Computed values

| compound | symmetry | case | functional | solution energy of V [eV] | E_sol(V) at the solubility limit [eV] | V solute misfit volume ΔV [Å³] |
|---|---|---|---|---|---|---|
| Ti4CN3 | R-3m, #166 | V as a dilute alloying solute | PBEsol | -0.79 | 0.39 | -2.0 |
| Fe5Co4 | I4/mmm, #139 | V as a dilute alloying solute | r²SCAN | -0.05 | 0.11 | 2.5 |
| Nb4GaC2 | Cmcm, #63 | V as a dilute alloying solute | r²SCAN | -0.35 | 0.10 | -4.1 |
| Zr3N | R-3c | dilute V solute | r²SCAN | 0.93 | 0.93 | -6.7 |
| TaNb2W2 | Cmcm, #63 | V as a dilute alloying solute | r²SCAN | -0.08 | 0.15 | -0.7 |
| ScZr5N6 | C2/m, #12 | V as a dilute alloying solute | r²SCAN | -1.33 | 0.35 | -4.2 |
| Hf5N2 | C2/c, #15 | V as a dilute alloying solute | r²SCAN | 0.73 | 0.87 | -5.8 |
| Fe2CoSn | F-43m | dilute V solute | r²SCAN | -0.87 | -0.47 | -6.0 |
| Zr3Ru4Ga | P4/mmm, #123 | V as a dilute alloying solute | r²SCAN | -0.34 | 0.97 | -7.6 |
| ZrMoN | P4/nmm, #129 | V as a dilute alloying solute | r²SCAN | -0.67 | 0.39 | -5.4 |
| ordered Sn0.25Ge0.75 | P-4m2, #115 | V as a dilute alloying solute | PBEsol | 1.95 | 2.75 | -1.8 |
| C40 TaSi2 | P6422 | dilute V solute | r²SCAN | -1.16 | 0.24 | -4.9 |
| CoIr8 | I4/mmm, #139 | V as a dilute alloying solute | r²SCAN | -1.97 | 0.24 | 1.5 |
| MnFeCo2 | P4/mmm, #123 | V as a dilute alloying solute | r²SCAN | -0.83 | -0.43 | 2.9 |